Simulation summary

BEEF-vdW predicts that the (001) surface of Pt2Pd5 (space group C2/m) (12.2 Å film) (remark: doubtful: it includes the strain energy of another functional's geometry) has a specific surface energy of 1.56 J m-2. HSE gives the (100) surface of In3Al2P4As (space group C2) (18.2 Å film) (remark: doubtful: it includes the strain energy of another functional's geometry) a specific surface energy of 1.49 J m-2. r²SCAN predicts that the (001) surface of Au6Ag5Cu (space group Immm) (6.1 Å film) has a specific surface energy of 1.05 J m-2. r²SCAN predicts that a (110)-oriented surface of quaternary Heusler SnCoRhMn (4.3 Å film) has a specific surface energy of 1.65 J m-2. GGA-PBEsol predicts that a (010)-oriented surface of orthorhombic Ga₅Co₆Fe (space group #65) (12.1 Å film) has a specific surface energy of 1.63 J m-2. HSE predicts that the (100) surface of YScSi (space group I4/mmm) (6.3 Å film) (remark: doubtful: it includes the strain energy of another functional's geometry) has a specific surface energy of 1.45 J m-2. MACE-MPA-0 (machine-learned potential) predicts that a (112̄0)-oriented surface of trigonal Sn₂Ge₃C (space group #156) (3.9 Å film) has a specific surface energy of 0.58 J m-2. r²SCAN predicts that a (001)-oriented surface of cubic hafnium disulfide (space group #227) (7.7 Å film) has a specific surface energy of 0.61 J m-2. r²SCAN+SOC gives the (100) surface of CaRuIrSi2 (space group I-4m2) (4.1 Å film) a specific surface energy of 2.04 J m-2. r²SCAN+SOC gives a (101̄0)-oriented surface of hexagonal RuScSi (5.9 Å film) (remark: doubtful: it includes the strain energy of another functional's geometry) a specific surface energy of 2.34 J m-2. PET-OMat-S (machine-learned potential) predicts that the (11-20) surface of BaNi3 (space group R-3m) (12.2 Å film) has a specific surface energy of 1.06 J m-2. EAM (force field) predicts that a (100)-oriented surface of monoclinic Au₅Ni (space group #12) (13.1 Å film) has a specific surface energy of 1.13 J m-2.